compound & space group & theory & elastic shear modulus [GPa] & elastic modulus (E) [GPa] & transverse contraction ratio & mass density [g cm⁻³] & bulk modulus under hydrostatic loading [GPa] & A^U \\
\hline
thallium vanadium fluoride Tl$_{3}$VF$_{6}$ & R$\bar{3}$m, #166 & r²SCAN+U & 11.0 & 29.3 & 0.33 & 6.68 & 27.8 & 0.87 \\
Bi$_{2}$Sc$_{4}$AsP & P2/m, #10 & r2SCAN meta-GGA & 44.2 & 112 & 0.26 & 6.33 & 78.9 & 0.64 \\
europium silver antimonide EuAg$_{4}$Sb$_{2}$ & R$\bar{3}$m, #166 & r2SCAN meta-GGA & 15.9 & 43.8 & 0.38 & 8.62 & 58.0 & 14 \\
Y4ZnGa3 & Pmm2 & r2SCAN meta-GGA & 41.2 & 103 & 0.25 & 5.48 & 68.5 & 1.2 \\
magnesium zirconium indium nitride MgZr$_{4}$InN$_{2}$ & P$\bar{6}$m2, #187 & r2SCAN meta-GGA & 73.9 & 184 & 0.24 & 6.20 & 120 & 0.16 \\
potassium lead rhodium oxide K$_{2}$PbRh$_{2}$O$_{6}$ & C2/m, #12 & r2SCAN meta-GGA & 44.0 & 113 & 0.28 & 6.03 & 80.9 & 1.9 \\
C$_{20}$H$_{16}$N$_{4}$O$_{16}$Pr$_{2}$ & P$\bar{1}$, #2 & r²SCAN+rVV10 & 14.3 & 38.2 & 0.34 & 2.45 & 33.7 & 3.8 \\
Sc$_{5}$SiS$_{4}$ & I4/m, #87 & r2SCAN meta-GGA & 63.4 & 156 & 0.23 & 3.46 & 97.8 & 0.60 \\